Relaxed structures from a DFT study of these cases:
- a Si dangling bond (backed by two Si and one O) with added O near the interface of HfO2/SiO2 on Si(001)
- a Si dangling bond (backed by two Si and one O) near the interface of HfO2/SiO2 on Si(001)

They can include metastable forms and reference structures, such as a clean host or a free molecule. Learned potentials proposed many of the starting structures, and made any amorphous part.

A periodic cell (H3Hf33O131Si122, charge +2, net moment 1 μB), relaxed in r2SCAN:
289
Lattice="10.8885 0 0 0 10.8885 0 1.0762 -0.3654 37.9438" pbc="T T T"
O 2.849 2.743 0.186
Si 4.033 3.861 0.245
O 8.319 8.122 0.238
Si 9.464 9.271 0.219
Si 2.011 7.043 0.321
Si 1.585 1.738 0.384
Si 4.113 9.395 0.378
Si 7.519 1.803 0.514
Si 7.203 6.967 0.459
Si 9.194 3.588 0.56
Si 0.251 8.145 1.534
Si 2.833 0.054 1.597
Si 5.682 2.782 1.642
Si 8.484 0.028 1.701
Si 3.028 5.467 1.714
Si 5.634 8.199 1.726
Si 0.093 2.768 1.844
Si 8.316 5.378 1.782
Si 4.274 1.38 2.947
Si 1.561 4.156 3.042
Si 9.787 6.793 2.967
Si 1.533 9.534 2.975
Si 7.038 9.573 3.017
Si 6.93 4.105 3.14
Si 4.342 6.811 3.106
Si 9.779 1.299 3.178
Si 5.632 0.029 4.372
Si 2.93 2.736 4.369
Si 8.348 2.709 4.442
Si 0.211 5.487 4.431
Si 2.911 8.194 4.383
Si 8.405 8.164 4.359
Si 5.642 5.466 4.523
Si 0.255 10.835 4.483
Si 4.287 9.546 5.748
Si 1.603 1.37 5.773
Si 6.979 1.36 5.771
Si 4.25 4.079 5.787
Si 9.734 4.093 5.765
Si 1.566 6.841 5.766
Si 7.055 6.835 5.787
Si 9.734 9.494 5.78
Si 8.358 -0.011 7.112
Si 0.213 2.725 7.132
Si 5.631 2.725 7.138
Si 2.906 5.466 7.133
Si 5.66 8.189 7.135
Si 2.95 0.016 7.157
Si 8.388 5.449 7.162
Si 11.09 8.155 7.162
Si 4.31 1.374 8.521
Si 9.71 1.356 8.464
Si 1.56 4.109 8.49
Si 6.994 4.079 8.488
Si 4.29 6.807 8.48
Si 9.739 6.806 8.532
Si 1.569 9.525 8.489
Si 7.022 9.542 8.502
Si 11.051 -0.023 9.831
Si 5.685 0.016 9.883
Si 8.335 2.694 9.852
Si 2.952 2.779 9.851
Si 5.643 5.441 9.863
Si 11.094 5.438 9.89
Si 2.947 8.176 9.859
Si 8.363 8.172 9.889
Si 1.566 1.363 11.077
Si 9.673 4.072 11.182
Si 1.584 6.817 11.214
Si 6.974 6.815 11.221
Si 4.348 9.519 11.205
Si 7.018 1.351 11.294
Si 4.317 4.099 11.279
Si 9.702 9.538 11.267
Si 2.951 0.065 12.438
Si 11.043 2.64 12.45
Si 8.321 5.435 12.585
Si 2.964 5.521 12.621
Si 11.112 8.17 12.59
Si 8.328 -0.042 12.713
Si 5.676 2.726 12.684
Si 5.666 8.162 12.661
Si 1.536 4.026 13.674
Si 1.662 9.579 13.783
Si 4.272 1.302 13.94
Si 9.785 1.312 13.948
Si 9.708 6.812 13.884
Si 7.014 4.111 14.056
Si 4.233 6.91 14.081
Si 7 9.472 14.153
Si 2.599 2.528 15.114
Si 10.998 5.236 15.149
Si 0.548 0.16 15.214
Si 8.757 2.977 15.231
Si 3.261 8.749 15.287
Si 5.09 10.392 15.276
Si 5.838 5.756 15.351
Si 8.262 7.821 15.505
O 1.546 1.39 15.605
O 9.892 4.107 15.641
O 7.066 6.754 15.747
O 1.102 6.104 15.964
O 3.048 3.344 16.419
O 8.208 2.192 16.537
O 11.2 10.225 16.595
H 5.405 -0.047 16.66
O 5.094 5.428 16.743
O 2.527 8.707 16.753
O 8.938 8.088 16.956
Si 1.285 9.354 17.605
O 6.488 3.579 17.835
Si 7.857 2.733 18.042
Si 2.582 3.393 17.986
O 10.001 5.897 17.99
O 1.056 3.959 18.094
Si 5.315 4.654 18.149
Si 9.801 7.484 18.229
O 11.226 8.239 18.272
O 2.685 1.89 18.545
O 9.23 3.471 18.512
O 3.832 4.205 18.649
Si 10.504 4.503 18.677
O 1.944 10.277 18.743
O 7.398 1.53 18.982
O 5.96 5.575 19.3
Si 2.074 0.791 19.555
O 8.99 7.74 19.63
O 0.581 1.335 19.906
O 6.671 10.082 19.978
O 10.731 4.775 20.235
Si 7.532 0.556 20.263
O 9.139 0.3 20.389
Si 6.392 5.204 20.827
O 2.954 0.615 20.884
Si 10.386 1.066 21.054
O 7.834 4.54 21.075
Si 9.193 8.01 21.228
Hf 5.995 8.825 21.327
O 5.284 4.171 21.44
O 6.388 6.683 21.51
O 10.371 8.973 21.556
O 7.097 1.211 21.661
O 3.255 5.774 21.66
Hf 9.715 4.487 21.848
O 10.021 2.443 21.901
O 4.143 8.249 21.872
O 9.318 6.602 22.082
O 1.546 7.712 22.142
O 7.86 8.597 22.058
O 2.85 3.16 22.174
Si 3.888 4.383 22.199
O 11.022 0.297 22.331
Si 3.01 7.202 22.364
O 5.381 10.304 22.58
Hf 3.153 1.056 22.808
O 11.293 4.839 23.148
Hf 0.687 9.249 23.113
Hf 7.581 6.665 23.342
O 2.575 9.974 23.284
Hf 6.577 0.866 23.549
O 4.907 1.985 23.592
O 1.581 1.83 23.731
O 6.469 5.033 23.817
O 3.837 4.622 23.854
O 8.858 4.884 23.947
Hf 10.427 1.555 23.958
O 8.402 2.005 24.01
O 3.342 7.227 24.041
O 5.875 7.641 24.033
Hf 4.428 9.213 24.125
Hf 1.842 3.846 24.173
Hf 10.429 6.05 24.737
O 11.46 7.843 24.651
O 10.629 10.615 24.728
O 8.731 7.473 24.792
O 6.212 10.163 24.894
O 3.709 0.359 25.049
Hf 7.5 3.627 25.011
Hf 5.036 5.946 24.98
O 10.992 3.094 25.254
O 1.376 5.496 25.471
O 6.578 1.686 25.556
Hf 4.541 2.223 25.726
O 2.71 3.026 25.898
O 5.585 4.032 25.928
Hf 2.15 7.335 26.002
O 3.71 8.791 26.026
O 6.696 6.287 26.32
O 3.756 6.043 26.506
O 8.597 9.782 26.521
O 9.782 6.004 26.61
Hf 6.813 -0.236 26.758
O 1.445 0.792 26.846
Hf 8.291 7.602 26.783
Hf 10.514 10.436 26.778
O 7.989 3.769 26.907
O 1.27 9.134 26.861
Hf 3.012 10.493 26.894
O 9.915 1.468 27.024
Hf 0.927 2.731 27.145
O 4.68 0.903 27.353
O 6.493 8.821 27.555
Hf 6.499 4.928 27.885
O 9.965 7.953 28.02
O 1.93 6.913 28.065
O 7.258 1.138 28.195
O 10.38 3.921 28.206
O 2.23 3.801 28.317
Hf 8.865 2.504 28.368
O 4.893 3.671 28.444
Hf 3.365 5.484 28.479
O 8.014 6.179 28.549
Hf 9.945 5.864 28.739
O 5.211 6.395 28.846
O 2.761 9.725 28.854
O 10.61 10.344 28.868
Hf 0.826 8.524 28.962
Hf 5.586 1.886 29.19
O 0.914 1.875 29.351
O 7.284 3.475 29.401
Hf 5.76 8.333 29.379
O 5.392 10.48 29.65
O 3.72 1.51 29.904
O 11.056 6.95 30.116
Hf 2.349 2.975 30.189
O 9.261 1.886 30.273
O 2.895 5.127 30.376
O 7.374 8.21 30.367
Hf 3.589 10.363 30.504
Hf 10.887 0.499 30.572
O 9.522 4.667 30.747
O 4.395 8.471 30.889
O 0.924 9.372 30.876
O 5.848 2.494 31.237
Hf 7.917 3.245 31.377
O 1.935 0.865 31.608
O 1.05 3.699 31.65
Si 7.7 8.417 31.932
Si 10.57 4.51 31.953
O 3.497 3.391 32.065
O 7.066 4.928 32.078
Hf 11.151 7.871 32.104
O 9.16 7.861 32.216
O 9.874 0.093 32.274
O 2.382 7.222 32.258
O 7.444 9.965 32.309
Hf 2.504 5.194 32.432
Si 4.822 2.603 32.498
O 11.223 5.823 32.622
O 7.807 1.724 32.651
O 3.209 9.845 32.703
O 6.492 7.598 32.756
Si 8.401 0.254 32.906
O 4.247 1.135 32.917
O 4.714 5.949 32.943
Hf 4.051 7.962 32.932
Si 2.739 0.48 32.986
O 9.765 3.595 33.072
Si 6.363 5.946 33.077
O 5.431 3.324 33.839
O 11.205 8.713 33.921
O 1.917 0.78 34.316
O 2.418 5.192 34.414
O 8.26 0.063 34.54
O 7.174 5.841 34.503
Si 9.976 3.443 34.715
O 3.413 7.623 34.819
O 11.498 2.891 35.091
O 8.792 2.515 35.284
Si 5.104 2.798 35.347
O 9.631 4.912 35.295
O 9.255 7.468 35.261
Si 10.758 8.13 35.333
Si 1.945 1.964 35.422
O 3.48 2.542 35.363
Si 8.478 6.059 35.444
Si 2.436 6.456 35.406
Si 7.805 1.246 35.528
O 6.193 1.58 35.533
O 11.826 6.991 35.763
O 5.428 3.807 36.609
O 10.793 9.226 36.589
O 1.848 1.275 36.904
O 2.872 5.876 36.886
O 8.136 0.771 37.046
O 7.857 5.995 36.963
H 5.836 9.6 37.114
H 10.79 3.678 37.203
O 4.103 7.89 37.885

A periodic cell (H3Hf33O131Si122, charge -1), relaxed in r2SCAN:
289
Lattice="10.8885 0 0 0 10.8885 0 1.0762 -0.3654 37.9438" pbc="T T T"
O 2.823 2.69 0.141
O 8.282 8.078 0.192
Si 4.005 3.812 0.288
Si 9.432 9.227 0.258
Si 1.558 1.696 0.407
Si 1.967 7.002 0.36
Si 4.064 9.348 0.429
Si 7.167 6.933 0.486
Si 7.475 1.756 0.557
Si 9.141 3.536 0.608
Si 0.201 8.093 1.54
Si 2.778 0.009 1.618
Si 5.633 2.725 1.652
Si 2.982 5.415 1.715
Si 5.591 8.144 1.744
Si 8.438 10.86 1.708
Si 8.26 5.34 1.798
Si 0.06 2.713 1.852
Si 4.224 1.329 2.984
Si 9.737 6.745 3.004
Si 1.48 9.479 3.001
Si 6.988 9.524 3.05
Si 1.514 4.109 3.075
Si 4.292 6.753 3.129
Si 9.734 1.244 3.193
Si 6.877 4.052 3.16
Si 5.575 -0.03 4.393
Si 8.293 2.648 4.444
Si 2.875 2.685 4.387
Si 2.858 8.133 4.392
Si 8.35 8.113 4.379
Si 0.16 5.433 4.452
Si 5.587 5.409 4.539
Si 0.197 10.779 4.498
Si 1.544 1.315 5.798
Si 6.925 1.306 5.796
Si 4.194 4.025 5.818
Si 9.67 4.029 5.784
Si 1.513 6.79 5.798
Si 6.997 6.777 5.814
Si 9.677 9.442 5.812
Si 4.226 9.483 5.775
Si 8.298 -0.065 7.137
Si 11.03 2.662 7.147
Si 2.883 -0.047 7.172
Si 5.575 2.669 7.158
Si 2.848 5.409 7.158
Si 8.324 5.382 7.176
Si 5.594 8.124 7.153
Si 11.029 8.097 7.184
Si 4.242 1.315 8.536
Si 9.648 1.298 8.509
Si 6.932 4.02 8.529
Si 1.48 4.054 8.508
Si 4.231 6.744 8.524
Si 1.499 9.47 8.526
Si 6.96 9.474 8.523
Si 9.677 6.732 8.552
Si 2.862 2.712 9.844
Si 10.981 -0.089 9.872
Si 5.616 -0.047 9.88
Si 8.283 2.65 9.892
Si 5.58 5.376 9.907
Si 11.019 5.372 9.922
Si 2.868 8.107 9.884
Si 8.292 8.085 9.895
Si 1.479 1.327 11.12
Si 4.274 9.464 11.213
Si 6.942 1.289 11.299
Si 4.199 4.036 11.283
Si 9.615 4.02 11.263
Si 6.941 6.728 11.283
Si 1.498 6.755 11.263
Si 9.629 9.429 11.287
Si 2.882 0.007 12.425
Si 10.999 2.604 12.516
Si 5.545 2.646 12.642
Si 5.593 8.106 12.646
Si 2.86 5.437 12.654
Si 8.29 5.387 12.684
Si 11.018 8.086 12.652
Si 8.239 10.743 12.68
Si 1.44 4.008 13.845
Si 1.588 9.542 13.784
Si 9.7 1.181 13.915
Si 4.177 1.233 13.953
Si 6.85 4.012 14.026
Si 9.699 6.744 14.097
Si 4.169 6.848 14.067
Si 6.899 9.414 14.159
Si 2.568 2.458 15.136
Si 8.503 2.743 15.116
Si 0.487 0.119 15.219
Si 10.779 4.999 15.303
Si 5.762 5.695 15.333
Si 3.188 8.688 15.255
Si 5.001 10.328 15.262
O 9.542 3.947 15.432
Si 8.129 7.827 15.502
O 1.465 1.356 15.638
O 6.977 6.7 15.755
O 8.135 2.01 16.525
O 3.091 3.217 16.461
O 11.157 10.197 16.625
H 5.297 -0.123 16.656
O 5.031 5.358 16.747
O 2.388 8.534 16.706
O 11.343 5.142 16.796
O 8.71 8.208 16.99
Si 1.196 9.244 17.585
O 6.759 3.749 17.771
Si 8.048 2.779 17.964
Si 2.749 3.184 18.059
Si 5.436 4.605 18.117
O 9.564 5.956 18.15
Si 9.563 7.537 18.232
O 11.074 8.157 18.215
O 9.5 3.419 18.283
Si 10.7 4.628 18.322
O 2.882 1.62 18.495
O 1.318 3.738 18.483
O 4.086 3.911 18.686
O 1.927 10.075 18.771
O 7.509 1.719 19.054
O 5.958 5.612 19.279
Si 2.142 0.623 19.507
O 8.849 7.974 19.667
O 0.671 1.234 19.837
O 10.788 4.95 19.995
O 6.704 10.206 19.983
Si 7.593 0.669 20.259
O 9.183 0.341 20.406
Si 6.468 5.254 20.771
O 2.98 0.509 20.888
Si 10.469 1.108 20.987
O 7.919 4.605 21.011
Si 9.185 8.109 21.239
Hf 6.062 8.887 21.281
O 5.379 4.231 21.449
O 6.467 6.734 21.478
Hf 9.871 4.605 21.586
O 3.31 5.812 21.639
O 10.398 9.021 21.584
O 7.151 1.28 21.68
O 10.135 2.522 21.799
O 4.223 8.284 21.891
O 9.351 6.667 22.046
O 2.937 3.18 22.117
O 1.613 7.776 22.113
O 7.874 8.681 22.122
Si 3.96 4.417 22.156
O 11.083 0.354 22.297
Si 3.068 7.24 22.344
O 5.424 10.345 22.567
Hf 3.21 1.074 22.761
O 11.337 4.882 23.078
Hf 0.741 9.302 23.097
Hf 7.626 6.669 23.314
O 2.633 10.006 23.302
Hf 6.628 0.895 23.539
O 4.957 2.012 23.581
O 1.646 1.877 23.69
O 3.882 4.648 23.819
O 6.504 5.048 23.802
Hf 10.476 1.629 23.869
O 8.458 2.048 23.986
O 8.893 4.943 23.967
O 3.38 7.251 24.026
O 5.917 7.643 24.044
Hf 1.89 3.889 24.114
Hf 4.491 9.228 24.103
O 11.5 7.892 24.625
O 10.673 -0.189 24.697
Hf 10.465 6.083 24.685
O 8.769 7.514 24.768
O 6.262 10.178 24.885
Hf 7.567 3.671 24.978
Hf 5.074 5.963 24.963
O 3.763 0.392 25.054
O 11.042 3.135 25.21
O 1.417 5.532 25.419
O 6.631 1.708 25.543
Hf 4.585 2.254 25.7
O 2.756 3.07 25.859
O 5.635 4.061 25.921
Hf 2.186 7.368 25.974
O 3.747 8.818 26.011
O 6.737 6.32 26.311
O 3.787 6.069 26.487
O 8.652 9.82 26.505
O 9.84 6.052 26.581
Hf 6.868 -0.196 26.738
Hf 10.568 10.493 26.738
O 1.502 0.835 26.834
Hf 8.338 7.629 26.753
O 1.308 9.173 26.842
O 8.031 3.799 26.894
Hf 3.063 10.524 26.878
O 9.969 1.518 27.019
Hf 0.969 2.774 27.098
O 4.725 0.943 27.346
O 6.536 8.866 27.548
Hf 6.539 4.953 27.863
O 1.96 6.943 28.04
O 9.995 7.98 28.017
O 7.302 1.172 28.188
O 10.428 3.961 28.183
O 2.27 3.826 28.289
Hf 8.91 2.546 28.359
O 4.929 3.709 28.438
Hf 3.4 5.514 28.461
O 8.057 6.198 28.529
Hf 9.989 5.9 28.718
O 5.242 6.432 28.826
O 2.801 9.756 28.848
O 10.651 10.38 28.839
Hf 0.854 8.556 28.948
Hf 5.621 1.918 29.18
O 0.941 1.909 29.34
O 7.316 3.501 29.392
Hf 5.782 8.367 29.362
O 5.429 10.522 29.651
O 3.748 1.544 29.884
O 11.095 6.975 30.099
Hf 2.376 3.007 30.169
O 9.296 1.915 30.26
O 2.916 5.154 30.354
O 7.387 8.218 30.355
Hf 3.625 10.399 30.502
Hf 10.915 0.526 30.554
O 9.55 4.688 30.735
O 4.427 8.506 30.882
O 0.933 9.396 30.864
O 5.867 2.528 31.231
Hf 7.944 3.27 31.372
O 1.958 0.883 31.587
O 1.075 3.721 31.637
Si 10.592 4.528 31.948
Si 7.719 8.426 31.92
O 3.52 3.416 32.045
O 7.084 4.949 32.066
Hf 11.173 7.899 32.111
O 2.402 7.246 32.242
O 9.181 7.868 32.183
O 9.896 0.112 32.253
O 7.472 9.976 32.285
Hf 2.525 5.215 32.426
Si 4.84 2.627 32.498
O 7.828 1.732 32.614
O 11.246 5.845 32.606
O 3.221 9.863 32.693
O 6.517 7.614 32.752
Si 8.424 0.268 32.895
O 4.261 1.148 32.877
O 4.732 5.971 32.919
Hf 4.062 7.98 32.94
Si 2.75 0.5 32.975
O 9.783 3.612 33.059
Si 6.38 5.96 33.075
O 5.431 3.335 33.847
O 11.184 8.727 33.924
O 1.917 0.79 34.294
O 2.446 5.205 34.393
O 8.271 0.075 34.52
O 7.175 5.842 34.497
Si 9.983 3.446 34.717
O 3.42 7.622 34.805
O 11.504 2.891 35.074
O 8.788 2.514 35.245
O 9.246 7.46 35.239
O 3.478 2.531 35.332
O 9.629 4.914 35.282
Si 10.746 8.131 35.348
Si 1.946 1.953 35.434
Si 5.104 2.793 35.366
Si 2.443 6.453 35.417
Si 7.81 1.243 35.535
O 6.196 1.569 35.496
Si 8.471 6.056 35.465
O 11.822 6.978 35.708
O 5.42 3.775 36.634
O 10.784 9.194 36.611
O 1.838 1.247 36.892
O 2.851 5.866 36.883
O 8.14 0.769 37.036
O 7.837 5.973 36.961
H 10.701 3.593 37.222
H 5.792 9.56 37.165
O 4.056 7.852 37.892

A periodic cell (H3Hf33O131Si122, charge +1), relaxed in HSE06:
289
Lattice="10.8885 0 0 0 10.8885 0 1.0762 -0.3654 37.9438" pbc="T T T"
O 2.848 2.739 0.183
O 8.312 8.129 0.237
Si 4.03 3.857 0.303
Si 9.462 9.274 0.277
Si 1.588 1.741 0.436
Si 2.002 7.065 0.382
Si 7.196 6.985 0.512
Si 4.096 9.409 0.454
Si 7.506 1.81 0.588
Si 9.169 3.59 0.642
Si 2.816 0.069 1.649
Si 0.237 8.155 1.563
Si 8.479 0.029 1.729
Si 5.666 2.789 1.677
Si 3.022 5.475 1.73
Si 8.295 5.401 1.827
Si 5.627 8.207 1.767
Si 0.095 2.776 1.877
Si 4.261 1.396 3.007
Si 9.775 6.811 3.024
Si 1.515 9.545 3.024
Si 1.553 4.179 3.093
Si 4.329 6.817 3.147
Si 7.026 9.59 3.07
Si 9.771 1.308 3.213
Si 6.911 4.118 3.183
Si 5.62 0.045 4.412
Si 2.918 2.76 4.403
Si 2.901 8.206 4.408
Si 8.394 8.186 4.395
Si 0.242 -0.036 4.518
Si 8.335 2.722 4.461
Si 0.205 5.511 4.471
Si 5.629 5.483 4.558
Si 1.591 1.392 5.812
Si 6.968 1.385 5.815
Si 4.236 4.103 5.833
Si 9.716 4.107 5.798
Si 1.554 6.877 5.818
Si 7.042 6.854 5.827
Si 9.72 9.521 5.827
Si 4.27 9.561 5.788
Si 8.349 0.019 7.148
Si 2.934 0.039 7.186
Si 11.082 2.743 7.158
Si 5.624 2.757 7.174
Si 2.892 5.493 7.164
Si 8.378 5.47 7.187
Si 5.644 8.208 7.162
Si 11.082 8.199 7.207
Si 4.289 1.406 8.55
Si 9.702 1.382 8.52
Si 1.53 4.141 8.516
Si 6.989 4.111 8.54
Si 4.274 6.831 8.522
Si 7.011 9.563 8.53
Si 9.73 6.829 8.562
Si 1.549 9.582 8.557
Si 5.676 0.05 9.882
Si 11.042 0.04 9.919
Si 8.346 2.738 9.896
Si 2.916 2.811 9.857
Si 5.631 5.476 9.9
Si 11.071 5.465 9.922
Si 2.922 8.197 9.885
Si 8.356 8.193 9.903
Si 1.525 1.487 11.183
Si 4.328 9.561 11.198
Si 7.013 1.38 11.301
Si 4.27 4.128 11.28
Si 9.672 4.119 11.266
Si 1.557 6.834 11.26
Si 6.984 6.843 11.264
Si 9.69 9.535 11.312
Si 2.932 0.099 12.4
Si 5.624 2.742 12.634
Si 11.061 2.805 12.617
Si 2.952 5.55 12.643
Si 8.293 5.454 12.642
Si 5.668 8.23 12.636
Si 8.325 -0.012 12.71
Si 11.095 8.172 12.651
Si 1.653 9.634 13.772
Si 4.277 1.289 13.899
Si 9.767 1.338 13.966
Si 1.624 4.148 13.953
Si 6.899 4.119 14.046
Si 9.608 6.896 14.012
Si 4.252 6.97 14.037
Si 6.951 9.557 14.16
Si 2.688 2.459 15.097
Si 0.549 0.198 15.202
Si 8.531 2.867 15.185
Si 3.297 8.809 15.207
O 1.021 5.047 15.257
Si 5.786 5.802 15.34
Si 5.075 10.443 15.257
Si 8.112 7.927 15.452
O 1.558 1.404 15.631
Si 10.392 5.411 15.645
O 9.549 4.053 15.733
O 7.006 6.789 15.812
O 8.047 2.062 16.524
O 3.18 3.199 16.456
O 11.228 10.247 16.602
H 5.345 0.001 16.651
O 5.026 5.46 16.74
O 2.548 8.672 16.686
O 8.906 8.098 16.911
O 10.242 5.821 17.469
Si 1.339 9.352 17.532
O 6.453 3.606 17.796
Si 7.779 2.708 17.982
Si 2.643 3.286 17.971
O 1.084 3.845 18.039
Si 5.276 4.668 18.117
Si 9.853 7.474 18.052
O 11.296 8.15 18.113
O 9.185 3.481 18.384
Si 10.524 4.392 18.524
O 2.722 1.825 18.613
O 3.814 4.185 18.66
O 1.97 10.197 18.746
O 7.341 1.599 19.033
O 5.938 5.561 19.286
O 9.143 7.498 19.51
Si 2.088 0.703 19.572
O 0.59 1.241 19.9
O 6.64 10.091 19.942
O 10.609 4.907 20.018
Si 7.508 0.553 20.244
O 9.116 0.292 20.306
Si 6.383 5.19 20.801
O 2.941 0.538 20.915
Si 10.353 1.03 21.015
O 7.838 4.56 21.064
Si 9.276 7.929 21.111
Hf 6.005 8.812 21.293
O 5.3 4.149 21.435
O 10.442 8.914 21.412
O 6.367 6.664 21.486
O 7.125 1.159 21.672
O 3.277 5.754 21.651
O 10.034 2.449 21.801
Hf 9.748 4.488 21.758
O 4.154 8.238 21.823
O 7.921 8.53 21.877
O 9.382 6.575 22.038
O 1.571 7.682 22.126
O 2.883 3.141 22.177
Si 3.911 4.369 22.198
O 10.897 0.249 22.325
Si 3.039 7.189 22.343
O 5.425 10.262 22.582
Hf 3.161 1.032 22.823
O 11.3 4.793 23.078
Hf 0.689 9.22 23.061
Hf 7.604 6.637 23.273
O 2.566 9.945 23.273
Hf 6.594 0.846 23.557
O 4.924 1.957 23.584
O 1.557 1.81 23.662
O 3.855 4.617 23.843
O 6.495 5.034 23.81
Hf 10.426 1.539 23.947
O 8.879 4.862 23.868
O 8.412 1.999 23.985
O 3.376 7.227 24.013
O 5.908 7.633 23.99
Hf 4.447 9.195 24.117
Hf 1.85 3.826 24.151
O 11.459 7.837 24.608
Hf 10.432 6.035 24.688
O 8.73 7.44 24.739
O 10.646 10.62 24.728
O 6.211 10.162 24.91
O 3.706 0.349 25.021
Hf 7.515 3.623 24.998
Hf 5.062 5.941 24.974
O 11.017 3.078 25.236
O 1.388 5.496 25.399
O 6.6 1.691 25.536
Hf 4.559 2.209 25.715
O 2.721 3 25.857
O 5.599 4.025 25.904
Hf 2.156 7.324 25.985
O 3.713 8.781 26.005
O 6.702 6.287 26.312
O 3.758 6.041 26.481
O 8.61 9.774 26.504
O 9.801 6.009 26.564
Hf 6.825 -0.242 26.775
O 1.464 0.781 26.843
Hf 8.313 7.589 26.757
O 1.286 9.125 26.846
Hf 10.529 10.434 26.781
O 7.999 3.771 26.89
Hf 3.02 10.476 26.893
O 9.936 1.468 27.03
Hf 0.943 2.717 27.15
O 4.701 0.886 27.323
O 6.52 8.822 27.563
Hf 6.522 4.929 27.885
O 1.937 6.899 28.035
O 9.989 7.942 27.989
O 7.269 1.151 28.186
O 10.397 3.928 28.183
O 2.26 3.785 28.297
Hf 8.882 2.511 28.375
O 4.926 3.673 28.433
Hf 3.382 5.477 28.474
O 8.043 6.188 28.517
Hf 9.975 5.874 28.726
O 5.225 6.398 28.83
O 2.781 9.724 28.849
O 10.631 10.335 28.858
Hf 0.843 8.522 28.962
Hf 5.606 1.891 29.21
O 0.93 1.881 29.345
O 7.311 3.487 29.401
Hf 5.776 8.339 29.393
O 5.406 10.494 29.637
O 3.737 1.52 29.888
O 11.071 6.955 30.093
Hf 2.361 2.985 30.197
O 9.28 1.883 30.256
O 2.897 5.118 30.355
O 7.382 8.224 30.381
Hf 3.606 10.376 30.512
Hf 10.902 0.497 30.576
O 9.558 4.658 30.752
O 4.417 8.497 30.889
O 0.928 9.372 30.869
O 5.866 2.509 31.242
Hf 7.942 3.262 31.398
O 1.95 0.867 31.599
O 1.079 3.702 31.661
Si 7.729 8.423 31.945
O 3.53 3.411 32.048
Si 10.6 4.512 31.969
O 7.086 4.934 32.1
Hf 11.178 7.884 32.141
O 9.19 7.863 32.188
O 9.894 0.108 32.27
O 2.417 7.231 32.255
O 7.484 9.967 32.326
Si 4.84 2.615 32.514
Hf 2.536 5.207 32.456
O 7.839 1.725 32.625
O 11.262 5.833 32.602
O 3.221 9.86 32.689
O 6.527 7.605 32.765
Si 8.429 0.265 32.928
O 4.254 1.14 32.878
O 4.747 5.973 32.949
Si 2.748 0.493 32.99
Hf 4.072 7.975 32.965
O 9.797 3.615 33.09
Si 6.395 5.956 33.107
O 5.431 3.318 33.859
O 11.189 8.72 33.938
O 1.93 0.797 34.313
O 2.453 5.234 34.416
O 7.195 5.855 34.524
O 8.28 0.09 34.552
Si 10.001 3.453 34.749
O 3.43 7.644 34.817
O 11.521 2.894 35.105
O 8.809 2.52 35.265
O 9.637 4.92 35.31
O 9.268 7.469 35.265
O 3.495 2.53 35.352
Si 5.118 2.795 35.388
Si 2.458 6.481 35.442
Si 10.76 8.145 35.374
O 6.216 1.582 35.522
Si 1.963 1.955 35.46
Si 8.489 6.069 35.495
Si 7.828 1.26 35.568
O 11.841 7.002 35.735
O 5.435 3.789 36.644
O 10.803 9.218 36.626
O 1.871 1.265 36.924
O 2.882 5.923 36.911
O 7.866 6.011 36.995
O 8.159 0.815 37.076
H 5.821 9.623 37.192
H 10.722 3.647 37.254
O 4.086 7.917 37.924
